First-principles data

Crystal, Space group, Method, Result
Hf2InB2, P63/mmc, r2SCAN+rVV10, volume 14.6 Å³ per atom
Sb2Te, P-3m1, r2SCAN+rVV10, net magnetic moment 0.00 μB per atom
Bi2Ti3Sb2O12, R3, "r2SCAN, static, by perturbation theory", powder-averaged static d 11.11 pm/V; largest static d for like polarisations 15.78 pm/V
Zr2AsTe2, R-3m, r2SCAN+rVV10, highest plasma frequency of any direction 4.24 eV; mean plasma frequency within the layers 4.24 eV
KSb3O5, P21/c, an optimally tuned hybrid (PBE-based), tuned share of exact exchange at short range 20.8 %; spread of the Wannier function that it's tuned on 1.45 Å²
RbLiZnO2, I-4m2, r2SCAN meta-GGA, volume 14.0 Å³ per atom
BaRhH8, Fm-3m, r2SCAN meta-GGA, formation energy -0.19 eV per atom
LaBi3O4S2, Amm2, r2SCAN meta-GGA, volume 18.2 Å³ per atom